Simulation summary

Formula & Symmetry & Case & Method & Calculated energy gap [eV] \\
\hline
ZrMoGe & Pnma & (001) surface, 4.1 Å film & HSE06 & 0.0 \\